Q: What does HSE06 on r²SCAN geometries give for the recoil ejection of S from the surface of reconstructed m-HfO2(001), clean until 0.9 O per nm² were replaced by S (PKA: outermost S with 3 S–Hf bonds to the surface, direction: outward normal, cell: 1.06 nm², temperature: 0 K) (remark: not checked against measurements)?
A: The neutral S removal energy at frozen geometry is 7.61 eV.